Simulation summary

Calculations on cubic CsPbCl$_{3}$ (P2$_{1}$3) with r2SCAN+rVV10 yield a net spin moment of 0.0 μ_B/atom.
With r2SCAN+rVV10, we obtain for tetragonal SrLaF$_{5}$ (P4/mmm) a net spin moment of 0.0 μ_B/atom.
Calculations on monoclinic SrLaTaO$_{5}$ (C2/m) with r2SCAN+rVV10 yield a net spin moment of 0.0 μ_B/atom.
Calculations on orthorhombic La$_{2}$(CO$_{3}$)$_{3}$ (Amm2) with DFT (PBE) yield a net spin moment of 0.0 μ_B/atom.
With r2SCAN meta-GGA, we obtain for hexagonal KCdP (P$\bar{6}$m2) a net spin moment of 0.0 μ_B/atom.
With DFT (PBE), we obtain for Ta3Nb4B5C3 (Imm2) a net spin moment of 0.0 μ_B/atom.
With r2SCAN+rVV10, we obtain for cubic KNbCl$_{6}$ (F$\bar{4}$3m) a net spin moment of 0.0 μ_B/atom.
Calculations on tetragonal SrIr$_{2}$As$_{2}$ (I4/mmm) with r2SCAN meta-GGA yield a net spin moment of 0.0 μ_B/atom.
Calculations on hexagonal TlScS$_{2}$ (P6$_{3}$/mmc) with r2SCAN meta-GGA yield a net spin moment of 0.0 μ_B/atom.
With r2SCAN+U, we obtain for monoclinic Na$_{2}$CaTiO$_{4}$ (P2$_{1}$/m) a net spin moment of 0.0 μ_B/atom.
Calculations on Cs2LiBS3 (Pc) with DFT (PBE) yield a net spin moment of 0.0 μ_B/atom.
With r2SCAN+rVV10, we obtain for monoclinic FeBrCl$_{2}$ (C2/m) a net spin moment of 0.0 μ_B/atom.